Simulation summary

Task: estimate the DFT-r2SCAN result for the (0001) surface plane of InRhMg (P-62m).
Answer: surface formation energy 1.2 J m-2

Task: estimate the DFT-r2SCAN result for Ga3FeN4 (Pmm2).
Answer: density ρ 5.83 g/cm^3, E_compound − E_competing phases 55 meV per atom and cohesive energy 4.49 eV per atom

Q: What does DFT-r2SCAN give for InCuPr (P-62m)?
A: The modulus of rigidity (G) is 30 GPa and the Young's modulus of elasticity is 79 GPa.

Task: estimate the r²SCAN+U result for V2O9P2 (Pbcn).
Answer: total magnetic moment per atom 0.0 μB per atom

Task: estimate the r²SCAN+rVV10 result for MgSiTe5 (I-4).
Answer: total magnetic moment per atom 0.0 μB per atom

Q: What does r²SCAN+D4 give for GeSb4Te4 (P-3m1)?
A: The total magnetic moment per atom is 0.0 μB per atom.

Q: What does HSE06 with spin-orbit coupling where it matters, at 300 K give for Pt2KS3 (R-3m)?
A: The electron density-of-states effective mass (HSE06) is 1.14 m_e.

Task: estimate the vdW-DF-cx result for SnAg4 (R-3m).
Answer: V/N 19 Å³/atom

Q: What does DFT-r2SCAN give for LiBrO3 (Pnma)?
A: The total magnetic moment per atom is 0.0 μB per atom.

Task: estimate the DFT-PBEsol result for Ti3Re2Ge3 (P63/mcm).
Answer: upshift of the highest-wavenumber Raman line at 1% compressive linear strain 18.0 cm-1

Q: What does DFT-r2SCAN give for Sn2Zn4SeS3Cl8 (P2/c) (gap: HSE06, wavelength: 589, thickness: 500)?
A: The calculated Kane parameter Ep for the transition across the lowest direct bandgap is 0.44 eV.

Task: estimate the r²SCAN, for the best-conducting or the mean polarisation result for Ta2YO6 (Pmc2_1) (wavelength: 633, thickness: 10).
Answer: lowest plasmon resonance energy (max-conductivity or avg. polarization) 1.86 eV

Task: estimate the G₀W₀@r²SCAN result for TiNaS2 (P6_3/mmc) (start: r²SCAN).
Answer: inelastic lifetime τ of 2 eV electrons in the G0W0 approximation 1.3 fs, G0W0 electron inelastic mean free path at 2 eV 0.2 nm, τh at 2 eV (G₀W₀) 7.3 fs, hole IMFP at 2 eV (G0W0) 2.8 nm and G0W0 electron inelastic mean free path at 5 eV 0.7 nm

Task: estimate the r²SCAN+rVV10 result for the (100) surface plane of Li3Nd2B3O9 (P2_1/c) (remark: 4f levels left out).
Answer: ionization energy 5.1 eV

Q: What does DFT-r2SCAN give for OsTa3 (Pm-3n)?
A: The modulus of rigidity (G) is 118 GPa and the Young's modulus of elasticity is 309 GPa.

Task: estimate the DFT-r2SCAN result for the (212) surface of Hf2Ni2Sn (P42/mnm) (no spin).
Answer: surface formation energy 1.9 J m-2

Q: What does DFT-r2SCAN give for the (102) surface plane of Be3HgTe4 (C2)?
A: The surface formation energy is 0.3 J m-2.

Task: estimate the DFT-r2SCAN result for GaZn2Ag2YTe2O12 (I4_1/acd) (temperature: 300).
Answer: lattice thermal conductivity along the c axis at 300 K (BTE, r2SCAN) 1.79 W m⁻¹ K⁻¹

Q: What does r²SCAN+rVV10 give for ScOBr (Pnma)?
A: The density ρ is 3.89 g/cm^3 and the cohesive energy is 5.87 eV per atom.

Task: estimate the DFT-HSE06 result for BeS3 (I-43m).
Answer: total magnetic moment per atom 0.0 μB per atom

Task: estimate the DFT-r2SCAN result for Ag2BeSiSe4 (I-4).
Answer: total magnetic moment per atom 0.0 μB per atom

Task: estimate the DFT-r2SCAN result for AcTe (Pm-3m).
Answer: total magnetic moment per atom 0.3 μB per atom

Task: estimate the an index that was given by hand result for Sn3InAs (Imm2) (gap: HSE06, wavelength: 365, period: 100, width: 30, height: 150) (remark: with an index that was given by hand).
Answer: WGP ER (λ = 365 nm) 64.7 dB, wire grid polarizer transmission (365 nm) 58 %, refractive index n of the film at 365 nm 3.98 and 365 nm k value of the film 2.51

Q: What does r²SCAN+rVV10 give for In4LaKI8 (I-4)?
A: The calculated VBM–CBM gap is 2.1 eV.